Computed values

According to r2SCAN, a Ga atom (bonded to 4 O; 3.77 Å from the defect) at interstitial H (charge -1; as a hydroxyl; nearest metals Zn at 2.5 Å, Zn at 2.6 Å, Zn at 2.6 Å, In at 2.9 Å and In at 2.9 Å) in amorphous In-Ga-Zn oxide (In:Ga:Zn = 5:1:3) (remark: such values missed their lab check; a learned potential made the glass; metals trap two of the electrons, and in HSE06 such forms are almost never as stable as charge +1; includes a lasting rearrangement of the glass) has a quadrupole coupling C_Q of ⁷¹Ga of -3.8 MHz and a field-gradient asymmetry η of 0.42.
At the DD-r2SCAN level, W on Si's site in 4H-SiC (P63mc) (on the quasi-cubic site of Si, net spin 1 μB at charge +1 and 2 μB at charge 0) (remark: such values missed their lab check) shows a vertical emission energy if radiative (electron capture at charge +1) of 1.42 eV, a vertical photoionization energy (electron release from charge 0) of 2.09 eV, a vertical emission energy if radiative (hole capture at charge 0) of 1.41 eV and a vertical photoionization energy (hole release from charge +1) of 2.08 eV.
According to PBEsol on r2SCAN geometries, a primary O recoil in Si$_2$N$_2$O (sinoite-type, a > b > c, coordinated by 2 Si, 200-atom cell, T = 0 K, initial velocity along [-0.25 0.08 -1], 75° from a bond vector toward a neighbor, aimed to miss the Si atom 4.8 Å ahead by 0.5 Å, one run at a recoil energy of 10.9 eV) (remark: not checked against measurements) has an energy stored in the relaxed damage of 6.48 eV.
At the PBEsol + transition-state theory with r2SCAN vibrations level, W$_5$Si$_3$ (#140) (W-rich by 0.2 at.%) (remark: the same calculation in r2SCAN missed its lab check on diffusion in compounds; leaves out a mechanism that could be faster; a lower path may exist) shows a Arrhenius activation energy at 300 °C of the net-transport (not tracer) diffusivity of W (along c) of 3.60 eV, a log10 of the net-transport (not tracer) diffusivity of W in cm²/s at 100 °C (along c) of -49.3, a log10 of the net-transport (not tracer) diffusivity of W in cm²/s at 300 °C (along c) of -32.3 and a log10 of the net-transport (not tracer) diffusivity of W in cm²/s at 400 °C (along c) of -27.6.
At the RPBE level, self-diffusion along a symmetrical (11$\bar{2}$1)[1$\bar{1}$00] tilt grain boundary in hexagonal close-packed ruthenium (remark: the same calculation in r2SCAN missed its lab check) shows an activation energy including any defect formation (along [1-100]) of 2.88 eV, an activation energy including any defect formation (along [11-2-6]) of 2.99 eV and an activation energy in the easiest direction minus the bulk's of -2.02 eV.
At the RPBE//rev-vdW-DF2 level, SiClCH3* → CH3* + SiCl* on Si-terminated TaSi2(10-12) (remark: not checked against measurements) shows a reaction energy (each species adsorbed separately) of -0.14 eV.
At the r2SCAN+rVV10 level, the etch step CF3I(g) → CF3 (on 1 O and 2 Sr) + I (on 2 Sr) (CF3I breaking its C-I bond) on bare SrO-terminated tetragonal SrTiO$_3$(001) (simulation cell with a 1.21 nm² cross-section parallel to the surface) (remark: not checked against measurements) shows an adsorption energy before reaction (negative if bound) of -0.95 eV and a reaction energy (from the separated reactants to the product) of -3.68 eV.
At the RPBE//rev-vdW-DF2 level, the surface dissociation step CH$_3$CH$_2$CH$_2$CH$_3$* + * → CH$_3$CH$_2$CH$_2$CH$_2$* + H* on Ni/Si-terminated NiSi(111) shows an energy of the transition state relative to the gas-phase reactant of 1.71 eV.
At the r2SCAN with spin–orbit coupling + Boltzmann transport with a constant mean free path level, rocksalt SnAs (structure optimized with r2SCAN) (remark: the same calculation in r2SCAN missed its lab check) shows an apparent carrier density from the size of the mean Hall coefficient at 295 K of 2.42 ×10²² cm⁻³ and a Hall mobility at 295 K per nm of mean free path of 2.68 cm²/(V s).
According to r2SCAN+rVV10, Ti-doped monoclinic Hf$_{0.5}$Zr$_{0.5}$O$_2$ (P21/c) with 3.12% of cation sites substituted (stress-free, Zr$_{16}$Hf$_{15}$TiO$_{64}$ SQS supercell, one configuration) has a monoclinic angle of 99.2 degrees and a volume per cation site of 34.49 Å³.
At the optB88-vdW//rev-vdW-DF2 level, the surface reaction Cp_ad → cyclo[CCHCHCHCH]_ad + H_ad on HfN(100) terminated by Hf and N (remark: the same calculation in rev-vdW-DF2 missed its lab check; the program warned about an electronic state) shows an activation barrier from the adsorbed reactant of 1.56 eV.
According to DD-RSH-CAM, Y on Sn's site in rutile SnO2 (P42/mnm) has a distance from the Y atom to its nearest neighbour, O (charge +1) of 2.09 Å, a displacement of the Y atom from the lattice site (charge +1) of 0.38 Å, a distance from the Y atom to its nearest neighbour, O (charge 0) of 2.13 Å, a displacement of the Y atom from the lattice site (charge 0) of 0.17 Å, a distance from the Y atom to its nearest neighbour, O (charge -1) of 2.20 Å and a displacement of the Y atom from the lattice site (charge -1) of 0.00 Å.